Computed values

compound & symmetry & functional & enthalpy of formation [eV atom⁻¹] \\
\hline
YZrN$_{2}$ & P4/mmm, #123 & r²SCAN & -1.92 \\